Simulation summary

At the r²SCAN level, an O atom (bonded to 3 In and 1 Zn at 2.08 to 2.33 Å) in amorphous InGaZnO4 (a-InGaZnO4) (defect-free, melt-quenched sample 3) (remark: such values missed their lab check; a learned potential made the glass) shows a quadrupole coupling C_Q of ¹⁷O of 3.38 MHz and a field-gradient asymmetry η of 0.34.
At the HSE06 on r2SCAN geometries level, an O atom (bonded to 2 In, 1 Ga and 1 Zn; 3.86 Å from the defect) at an O vacancy holding one H (charge -1; as H on metal; the missing O was bonded to 3 In and 1 Ga; nearest metals Ga at 1.6 Å, In at 2.2 Å, In at 2.4 Å, In at 2.5 Å and Ga at 3.4 Å) in amorphous oxide with a metal composition of In:Ga:Zn = 2:1:2 (remark: such values missed their lab check; a learned potential made the glass; it may ionize in a larger cell; metals trap two of the electrons, and in HSE06 such forms are almost never as stable as charge +1; includes a lasting rearrangement of the glass) shows a quadrupole coupling C_Q of ¹⁷O of 0.91 MHz.